Relaxed structures from a DFT study of these cases:
- atomic F on the Si-terminated ZrSi2(021) surface; axes c < a < b, 1.6 F atoms/nm²
- subsurface interstitial F under the Si-terminated ZrSi2(021) surface; axes c < a < b, 1.6 F atoms/nm²
- inward diffusion of F at the Si-terminated ZrSi2(021) surface; axes c < a < b, 1.6 F atoms/nm²
- outward diffusion of F at the Si-terminated ZrSi2(021) surface; axes c < a < b, 1.6 F atoms/nm²
- the transition state for diffusion of F into the Si-terminated ZrSi2(021) surface; axes c < a < b, 1.6 F atoms/nm²

They can include metastable forms, forms that only their symmetry keeps from distorting, and reference structures, such as a clean host or a free molecule. Many lattices were held, and may come from another functional. Learned potentials proposed many of the starting structures, and made any amorphous part.

A slab (1 F, 32 Si and 16 Zr atoms), relaxed in rev-vdW-DF2 with the first 16 atoms held:
49
Lattice="8.4584 0 0 -1.6152 7.2137 0 0 0 25.7" pbc="T T F"
Si 7.926 1.775 5.5
Si 7.119 5.381 5.5
Si 4.59 1.028 5.852
Si 3.782 4.634 5.852
Zr 1.922 0.43 6.544
Zr 1.115 4.037 6.544
Zr 6.049 3.248 6.8
Zr 5.241 6.855 6.8
Si 3.381 2.651 7.493
Si 2.574 6.258 7.493
Si 0.045 1.904 7.844
Si -0.763 5.511 7.844
Si 6.331 1.417 8.789
Si 5.524 5.024 8.789
Si 2.995 0.67 9.141
Si 2.187 4.277 9.141
Zr 0.325 0.072 9.847
Zr -0.483 3.68 9.846
Zr 4.46 2.892 10.141
Zr 3.653 6.501 10.143
Si 1.8 2.301 10.787
Si 0.994 5.904 10.782
Si 6.899 1.547 11.142
Si 6.094 5.153 11.138
Si 4.758 1.067 12.126
Si 3.953 4.672 12.124
Si 1.395 0.31 12.452
Si 0.584 3.923 12.451
Zr 6.377 3.325 13.136
Zr 5.57 6.93 13.131
Zr 2.872 2.54 13.41
Zr 2.069 6.144 13.403
Si 0.21 1.943 14.057
Si -0.593 5.552 14.061
Si 5.342 1.198 14.49
Si 4.512 4.802 14.486
Si 3.153 0.702 15.391
Si 2.352 4.318 15.402
Si 7.4 3.506 15.802
Si 6.573 7.201 15.791
Zr 4.654 2.922 16.458
Zr 3.837 6.562 16.465
Zr 1.239 2.167 16.651
Zr 0.42 5.772 16.657
Si 6.162 5.168 17.118
Si 7.088 1.575 17.373
Si 3.389 0.764 17.733
Si 2.575 4.36 17.741
F -1.144 5.434 18.4

A slab (1 F, 32 Si and 16 Zr atoms), relaxed in rev-vdW-DF2 with the first 16 atoms held:
49
Lattice="8.4584 0 0 -1.6152 7.2137 0 0 0 25.7" pbc="T T F"
Si 7.926 1.775 5.5
Si 7.119 5.381 5.5
Si 4.59 1.028 5.852
Si 3.782 4.634 5.852
Zr 1.922 0.43 6.544
Zr 1.115 4.037 6.544
Zr 6.049 3.248 6.8
Zr 5.241 6.855 6.8
Si 3.381 2.651 7.493
Si 2.574 6.258 7.493
Si 0.045 1.904 7.844
Si -0.763 5.511 7.844
Si 6.331 1.417 8.789
Si 5.524 5.024 8.789
Si 2.995 0.67 9.141
Si 2.187 4.277 9.141
Zr 0.326 0.07 9.853
Zr -0.485 3.682 9.851
Zr 4.461 2.894 10.162
Zr 3.648 6.5 10.168
Si 1.815 2.303 10.751
Si 1.007 5.908 10.752
Si 6.859 1.532 11.141
Si 6.067 5.15 11.135
Si 4.738 1.054 12.177
Si 3.939 4.677 12.186
Si 1.433 0.241 12.428
Si 0.585 4 12.424
Zr 6.336 3.34 13.14
Zr 5.553 6.895 13.145
Zr 2.907 2.546 13.415
Si 0.041 1.906 13.487
Zr 2.05 6.137 13.489
Si -0.618 5.538 14.13
Si 5.403 1.204 14.554
Si 4.629 4.829 14.601
F 1.074 2.148 14.876
Si 3.283 0.708 15.534
Si 2.476 4.364 15.523
Si 7.329 3.613 15.954
Si 6.574 7.076 15.957
Zr 4.685 2.945 16.544
Zr 3.908 6.555 16.548
Zr 0.462 5.774 16.678
Zr 1.323 2.18 17.022
Si 7.154 1.602 17.34
Si 6.306 5.19 17.475
Si 3.485 0.719 17.875
Si 2.644 4.437 17.86

A slab (1 F, 32 Si and 16 Zr atoms), relaxed in rev-vdW-DF2 with the first 16 atoms held:
49
Lattice="8.4584 0 0 -1.6152 7.2137 0 0 0 25.7" pbc="T T F"
Si 7.926 1.775 5.5
Si 7.119 5.381 5.5
Si 4.59 1.028 5.852
Si 3.782 4.634 5.852
Zr 1.922 0.43 6.544
Zr 1.115 4.037 6.544
Zr 6.049 3.248 6.8
Zr 5.241 6.855 6.8
Si 3.381 2.651 7.493
Si 2.574 6.258 7.493
Si 0.045 1.904 7.844
Si -0.763 5.511 7.844
Si 6.331 1.417 8.789
Si 5.524 5.024 8.789
Si 2.995 0.67 9.141
Si 2.187 4.277 9.141
Zr 0.324 0.076 9.857
Zr -0.488 3.677 9.853
Zr 4.462 2.894 10.137
Zr 3.652 6.498 10.15
Si 1.811 2.307 10.814
Si 0.998 5.9 10.8
Si 6.862 1.533 11.134
Si 6.058 5.153 11.139
Si 4.751 1.093 12.152
Si 3.96 4.646 12.156
Si 1.399 0.319 12.46
Si 0.597 3.92 12.468
Zr 6.387 3.319 13.102
Zr 5.584 6.941 13.105
Zr 2.876 2.536 13.443
Zr 2.017 6.138 13.434
Si -0.616 5.568 14.031
Si 0.222 1.912 14.067
F 3.922 6.569 14.455
Si 5.493 1.908 15.236
Si 4.983 4.242 15.241
Si 3.286 0.824 15.57
Si 2.521 4.263 15.566
Si 7.508 3.568 15.716
Si 6.59 7.169 15.829
Zr 0.433 5.78 16.574
Zr 1.219 2.169 16.707
Zr 3.837 6.536 16.661
Si 7.026 1.621 17.329
Si 6.278 5.127 17.317
Zr 4.451 2.894 17.552
Si 3.185 0.575 17.976
Si 2.323 4.448 17.97

A slab (1 F, 32 Si and 16 Zr atoms), relaxed in rev-vdW-DF2 with the first 16 atoms held:
49
Lattice="8.4584 0 0 -1.6152 7.2137 0 0 0 25.7" pbc="T T F"
Si 7.926 1.775 5.5
Si 7.119 5.381 5.5
Si 4.59 1.028 5.852
Si 3.782 4.634 5.852
Zr 1.922 0.43 6.544
Zr 1.115 4.037 6.544
Zr 6.049 3.248 6.8
Zr 5.241 6.855 6.8
Si 3.381 2.651 7.493
Si 2.574 6.258 7.493
Si 0.045 1.904 7.844
Si -0.763 5.511 7.844
Si 6.331 1.417 8.789
Si 5.524 5.024 8.789
Si 2.995 0.67 9.141
Si 2.187 4.277 9.141
Zr 0.32 0.065 9.861
Zr -0.482 3.69 9.858
Zr 4.457 2.889 10.132
Zr 3.647 6.509 10.144
Si 1.827 2.252 10.811
Si 0.992 5.892 10.827
Si 6.889 1.554 11.132
Si 6.042 5.133 11.111
Si 4.757 1.096 12.149
Si 3.956 4.662 12.143
Si 1.448 0.373 12.42
Si 0.659 3.846 12.393
Zr 5.516 7.015 13.121
Zr 6.421 3.245 13.168
Zr 2.885 2.535 13.449
Zr 2.096 6.161 13.419
F 6.919 5.447 13.744
Si 0.273 1.755 14.165
Si -0.002 4.904 14.434
Si 5.36 1.209 14.533
Si 4.466 4.79 14.493
Si 3.194 0.698 15.455
Si 2.411 4.316 15.503
Si 8.204 0.029 15.996
Si 7.399 3.455 16.041
Zr 4.721 2.954 16.5
Zr 3.91 6.554 16.486
Zr 1.325 2.17 16.744
Zr 0.521 5.8 16.84
Si 6.318 5.213 17.353
Si 7.15 1.552 17.541
Si 3.496 0.805 17.793
Si 2.679 4.38 17.826

A slab (1 F, 32 Si and 16 Zr atoms), relaxed in rev-vdW-DF2 with the first 16 atoms held:
49
Lattice="8.4584 0 0 -1.6152 7.2137 0 0 0 25.7" pbc="T T F"
Si 7.926 1.775 5.5
Si 7.119 5.381 5.5
Si 4.59 1.028 5.852
Si 3.782 4.634 5.852
Zr 1.922 0.43 6.544
Zr 1.115 4.037 6.544
Zr 6.049 3.248 6.8
Zr 5.241 6.855 6.8
Si 3.381 2.651 7.493
Si 2.574 6.258 7.493
Si 0.045 1.904 7.844
Si -0.763 5.511 7.844
Si 6.331 1.417 8.789
Si 5.524 5.024 8.789
Si 2.995 0.67 9.141
Si 2.187 4.277 9.141
Zr 0.318 0.071 9.841
Zr -0.485 3.67 9.804
Zr 4.46 2.891 10.18
Zr 3.66 6.486 10.167
Si 1.817 2.237 10.744
Si 1.006 5.97 10.744
Si 6.912 1.542 11.15
Si 6.094 5.142 11.137
Si 4.811 1.047 12.182
Si 4.057 4.688 12.221
Si 0.063 4.357 12.27
Si 1.368 0.435 12.483
F 1.611 4.024 12.987
Zr 6.367 3.286 13.2
Zr 5.593 6.932 13.16
Zr 2.994 2.431 13.52
Zr 2.066 6.226 13.476
Si 0.17 1.855 14.198
Si -0.659 5.62 14.206
Si 5.426 1.164 14.595
Si 4.631 4.829 14.596
Si 3.269 0.701 15.518
Si 2.515 4.346 15.547
Si 7.436 3.576 15.875
Si 6.624 7.197 15.903
Zr 4.763 2.941 16.567
Zr 3.959 6.558 16.604
Zr 1.32 2.196 16.695
Zr 0.508 5.761 16.701
Si 7.177 1.631 17.429
Si 6.357 5.21 17.41
Si 3.442 0.755 17.846
Si 2.664 4.366 17.874

A slab (1 F, 32 Si and 16 Zr atoms), relaxed in rev-vdW-DF2 with the first 16 atoms held:
49
Lattice="8.4584 0 0 -1.6152 7.2137 0 0 0 25.7" pbc="T T F"
Si 7.926 1.775 5.5
Si 7.119 5.381 5.5
Si 4.59 1.028 5.852
Si 3.782 4.634 5.852
Zr 1.922 0.43 6.544
Zr 1.115 4.037 6.544
Zr 6.049 3.248 6.8
Zr 5.241 6.855 6.8
Si 3.381 2.651 7.493
Si 2.574 6.258 7.493
Si 0.045 1.904 7.844
Si -0.763 5.511 7.844
Si 6.331 1.417 8.789
Si 5.524 5.024 8.789
Si 2.995 0.67 9.141
Si 2.187 4.277 9.141
Zr 0.315 0.076 9.842
Zr -0.49 3.684 9.803
Zr 4.459 2.916 10.172
Zr 3.653 6.498 10.176
Si 1.844 2.239 10.75
Si 0.981 5.968 10.739
Si 6.874 1.554 11.135
Si 6.125 5.169 11.156
Si 4.789 1.097 12.183
Si 4.057 4.719 12.215
Si 0.305 3.295 12.267
Si 1.415 0.198 12.484
F 1.561 4.259 12.982
Zr 6.36 3.334 13.199
Zr 5.582 6.957 13.167
Zr 2.916 2.47 13.479
Zr 2.118 6.293 13.515
Si 0.19 1.851 14.208
Si -0.676 5.606 14.197
Si 5.407 1.233 14.586
Si 4.617 4.862 14.598
Si 3.257 0.757 15.515
Si 2.507 4.366 15.549
Si 7.448 3.549 15.875
Si 6.63 7.144 15.9
Zr 4.762 2.978 16.579
Zr 3.942 6.602 16.588
Zr 1.309 2.216 16.701
Zr 0.509 5.791 16.693
Si 7.174 1.599 17.419
Si 6.376 5.183 17.419
Si 3.436 0.796 17.844
Si 2.657 4.407 17.875

A slab (1 F, 32 Si and 16 Zr atoms), relaxed in rev-vdW-DF2 with the first 16 atoms held:
49
Lattice="8.4584 0 0 -1.6152 7.2137 0 0 0 25.7" pbc="T T F"
Si 7.926 1.775 5.5
Si 7.119 5.381 5.5
Si 4.59 1.028 5.852
Si 3.782 4.634 5.852
Zr 1.922 0.43 6.544
Zr 1.115 4.037 6.544
Zr 6.049 3.248 6.8
Zr 5.241 6.855 6.8
Si 3.381 2.651 7.493
Si 2.574 6.258 7.493
Si 0.045 1.904 7.844
Si -0.763 5.511 7.844
Si 6.331 1.417 8.789
Si 5.524 5.024 8.789
Si 2.995 0.67 9.141
Si 2.187 4.277 9.141
Zr 0.327 0.073 9.842
Zr -0.486 3.679 9.857
Zr 4.46 2.892 10.129
Zr 3.65 6.5 10.127
Si 1.802 2.297 10.783
Si 0.992 5.907 10.778
Si 6.907 1.546 11.148
Si 6.093 5.155 11.146
Si 4.75 1.063 12.101
Si 3.927 4.67 12.095
Si 1.375 0.315 12.485
Si 0.566 3.916 12.503
Zr 6.37 3.325 13.114
Zr 5.55 6.925 13.145
Zr 2.877 2.53 13.405
Zr 2.057 6.156 13.393
Si 0.252 1.906 14.074
Si -0.577 5.605 14.079
Si 5.247 1.138 14.458
Si 4.385 4.812 14.451
F 6.583 3.398 15.344
Si 3.117 0.692 15.424
Si 2.235 4.296 15.381
Si 6.583 7.153 15.791
Zr 4.605 2.927 16.51
Zr 3.867 6.545 16.464
Zr 1.25 2.154 16.712
Zr 0.44 5.8 16.73
Si 7.374 3.542 16.992
Si 7.138 1.27 17.603
Si 6.194 5.496 17.619
Si 2.618 4.37 17.717
Si 3.414 0.772 17.767

A slab (1 F, 32 Si and 16 Zr atoms), relaxed in rev-vdW-DF2 with the first 16 atoms held:
49
Lattice="8.4584 0 0 -1.6152 7.2137 0 0 0 25.7" pbc="T T F"
Si 7.926 1.775 5.5
Si 7.119 5.381 5.5
Si 4.59 1.028 5.852
Si 3.782 4.634 5.852
Zr 1.922 0.43 6.544
Zr 1.115 4.037 6.544
Zr 6.049 3.248 6.8
Zr 5.241 6.855 6.8
Si 3.381 2.651 7.493
Si 2.574 6.258 7.493
Si 0.045 1.904 7.844
Si -0.763 5.511 7.844
Si 6.331 1.417 8.789
Si 5.524 5.024 8.789
Si 2.995 0.67 9.141
Si 2.187 4.277 9.141
Zr 0.319 0.072 9.846
Zr -0.483 3.68 9.846
Zr 4.461 2.889 10.148
Zr 3.653 6.503 10.143
Si 1.795 2.29 10.802
Si 0.988 5.911 10.799
Si 6.891 1.547 11.134
Si 6.079 5.143 11.134
Si 3.931 4.667 12.125
Si 4.766 1.069 12.156
Si 1.398 0.316 12.43
Si 0.603 3.927 12.415
Zr 6.384 3.33 13.134
Zr 5.555 6.927 13.098
Zr 2.867 2.524 13.415
Zr 2.059 6.148 13.418
Si 0.199 1.962 14.076
Si -0.604 5.506 14.118
Si 4.537 4.783 14.487
Si 5.401 1.231 14.563
Si 3.218 0.726 15.428
Si 2.374 4.319 15.407
Si 6.684 7.198 15.546
Si 7.499 3.583 15.743
Zr 3.907 6.501 16.46
Zr 1.298 2.138 16.667
Zr 4.758 2.98 16.663
Zr 0.461 5.824 16.676
Si 6.28 5.318 17.235
Si 2.573 4.375 17.745
Si 7.844 0.437 17.834
Si 3.501 0.716 17.775
F 5.691 2.979 18.426

A slab (1 F, 32 Si and 16 Zr atoms), relaxed in rev-vdW-DF2 with the first 16 atoms held:
49
Lattice="8.4584 0 0 -1.6152 7.2137 0 0 0 25.7" pbc="T T F"
Si 7.926 1.775 5.5
Si 7.119 5.381 5.5
Si 4.59 1.028 5.852
Si 3.782 4.634 5.852
Zr 1.922 0.43 6.544
Zr 1.115 4.037 6.544
Zr 6.049 3.248 6.8
Zr 5.241 6.855 6.8
Si 3.381 2.651 7.493
Si 2.574 6.258 7.493
Si 0.045 1.904 7.844
Si -0.763 5.511 7.844
Si 6.331 1.417 8.789
Si 5.524 5.024 8.789
Si 2.995 0.67 9.141
Si 2.187 4.277 9.141
Zr 0.322 0.073 9.849
Zr -0.486 3.679 9.845
Zr 4.457 2.899 10.144
Zr 3.655 6.495 10.143
Si 1.793 2.299 10.801
Si 0.985 5.904 10.799
Si 6.885 1.548 11.134
Si 6.085 5.149 11.138
Si 4.731 1.061 12.113
Si 3.947 4.674 12.147
Si 1.4 0.317 12.436
Si 0.597 3.92 12.415
Zr 6.371 3.324 13.13
Zr 5.556 6.933 13.111
Zr 2.867 2.541 13.427
Zr 2.06 6.139 13.414
Si 0.191 1.946 14.085
Si -0.611 5.521 14.102
Si 5.302 1.195 14.459
Si 4.57 4.833 14.546
Si 3.162 0.7 15.431
Si 2.394 4.336 15.42
Si 6.662 7.156 15.585
Si 7.487 3.599 15.705
Zr 4.72 2.928 16.517
Zr 3.908 6.638 16.539
Zr 1.256 2.151 16.621
Zr 0.47 5.751 16.644
Si 6.247 5.081 17.371
F 6.012 1.494 17.512
Si 2.642 4.371 17.744
Si 3.311 0.732 17.786
Si 8.281 0.08 17.948

A slab (1 F, 32 Si and 16 Zr atoms), relaxed in rev-vdW-DF2 with the first 16 atoms held:
49
Lattice="8.4584 0 0 -1.6152 7.2137 0 0 0 25.7" pbc="T T F"
Si 7.926 1.775 5.5
Si 7.119 5.381 5.5
Si 4.59 1.028 5.852
Si 3.782 4.634 5.852
Zr 1.922 0.43 6.544
Zr 1.115 4.037 6.544
Zr 6.049 3.248 6.8
Zr 5.241 6.855 6.8
Si 3.381 2.651 7.493
Si 2.574 6.258 7.493
Si 0.045 1.904 7.844
Si -0.763 5.511 7.844
Si 6.331 1.417 8.789
Si 5.524 5.024 8.789
Si 2.995 0.67 9.141
Si 2.187 4.277 9.141
Zr 0.328 0.066 9.857
Zr -0.488 3.684 9.86
Zr 4.461 2.884 10.139
Zr 3.643 6.501 10.137
Si 1.807 2.351 10.812
Si 0.982 5.918 10.827
Si 6.891 1.534 11.135
Si 6.041 5.149 11.11
Si 3.955 4.667 12.138
Si 4.765 1.059 12.153
Si 1.424 0.411 12.391
Si 0.664 3.888 12.419
Zr 6.37 3.229 13.124
Zr 5.573 7.012 13.167
Zr 2.885 2.537 13.444
Zr 2.091 6.161 13.42
F 6.968 5.242 13.754
Si 0.189 2.131 14.16
Si -0.344 6.404 14.445
Si 5.382 1.204 14.531
Si 4.437 4.789 14.491
Si 2.32 4.335 15.449
Si 3.253 0.739 15.495
Si 8.152 0.048 16.038
Si 7.434 3.473 16.003
Zr 4.718 2.981 16.477
Zr 3.904 6.554 16.496
Zr 1.323 2.188 16.741
Zr 0.52 5.819 16.848
Si 6.324 5.192 17.339
Si 7.127 1.646 17.553
Si 3.5 0.807 17.823
Si 2.681 4.369 17.785

A slab (1 F, 32 Si and 16 Zr atoms), relaxed in rev-vdW-DF2 with the first 16 atoms held:
49
Lattice="8.4584 0 0 -1.6152 7.2137 0 0 0 25.7" pbc="T T F"
Si 7.926 1.775 5.5
Si 7.119 5.381 5.5
Si 4.59 1.028 5.852
Si 3.782 4.634 5.852
Zr 1.922 0.43 6.544
Zr 1.115 4.037 6.544
Zr 6.049 3.248 6.8
Zr 5.241 6.855 6.8
Si 3.381 2.651 7.493
Si 2.574 6.258 7.493
Si 0.045 1.904 7.844
Si -0.763 5.511 7.844
Si 6.331 1.417 8.789
Si 5.524 5.024 8.789
Si 2.995 0.67 9.141
Si 2.187 4.277 9.141
Zr 0.328 0.07 9.842
Zr -0.483 3.677 9.845
Zr 4.455 2.889 10.134
Zr 3.655 6.5 10.146
Si 1.804 2.301 10.788
Si 1 5.891 10.794
Si 6.906 1.542 11.142
Si 6.088 5.139 11.14
Si 3.95 4.669 12.136
Si 4.784 1.087 12.168
Si 1.412 0.373 12.421
Si 0.605 3.932 12.441
Zr 6.412 3.322 13.129
Zr 5.578 6.916 13.125
Zr 2.886 2.544 13.416
Zr 2.069 6.14 13.437
Si -0.57 5.656 14.031
Si 0.262 1.847 14.064
Si 4.504 4.774 14.505
Si 5.407 1.235 14.552
F 7.424 4.132 14.975
Si 3.205 0.741 15.438
Si 2.343 4.293 15.463
Si 6.68 7.127 15.745
Zr 3.86 6.529 16.478
Zr 4.688 2.932 16.579
Zr 1.234 2.167 16.7
Zr 0.479 5.802 16.74
Si 7.024 1.345 17.326
Si 7.402 3.577 17.508
Si 6.144 5.535 17.596
Si 3.396 0.782 17.783
Si 2.687 4.383 17.805
